Computed values

orthorhombic Zn2AuZr [Cmcm] by r2SCAN -> average interband contribution to Im(ε) in the 800–2500 nm range 32